Calculations on a polar Pca2_1 Hf0.5Zr0.5O2(001) slab between the N faces of two TiN(111) electrodes shorted together (8 cation layers thick, ordered alloy, rock-salt TiN strained to match the film, abrupt interfaces, single domain, polarization referenced to cubic fluorite, 1/2 extra H per outermost cation at the top interface, polarization pointing toward that interface) with RPBE on r²SCAN+rVV10 geometries (remark: the same calculation in HSE06 missed its lab check; an electrode reconstructed) yield an electron barrier (interface that the polarization points away from) of 2.39 eV, an electron barrier (interface that the polarization points toward) of 3.64 eV, a hole barrier (interface that the polarization points away from) of 1.79 eV and a hole barrier (interface that the polarization points toward) of 0.55 eV. Calculations on the reaction Ge-Ge + CH3OH → Ge-OCH3 + H-Ge of one molecule with one Ge-Ge bond in GeSe (amorphous) (at one 2.52 Å Ge–Ge bond chosen for both a low-energy transition state and a low-energy product, with the attacked Ge bonded to 3 Se and 1 Ge and the leaving Ge bonded to 2 Se and 2 Ge at 96°, 102° and 140° to the bond) with PBE0-D3(BJ) on r²SCAN+rVV10 geometries (remark: a learned potential made the glass; a higher saddle may lie on the way) yield a calculated gap of the cell at Γ (at the transition state) of 1.88 eV. Calculations on the band of the scissor of CH2 bonded to C and N (mixed with the antisymmetric deformation of CH3 bonded to C; 3 modes per cell) at the reacting site after the step Si-H* + Hf(NEt2)4 → Si-Hf(NEt2)3* + HNEt2 on H-passivated Si(100)-2×1 surface made up of H–Si–Si–H dimers (1.2 nm² supercell) with PBEsol (remark: not checked against measurements; the product may have lower forms) yield an infrared intensity (per cell, field normal to the surface) of 1.7 km/mol. Calculations on Cd hopping between interstitial positions in tantalum diboride (space group P6/mmm) with r²SCAN yield a magnetic moment of Cd (at the transition state) of 0 μB, a relaxation volume (at the transition state) of 31.3 Å³, a shortest Cd-B distance (at the transition state) of 2.14 Å and a shortest Cd-Ta distance (at the transition state) of 2.56 Å.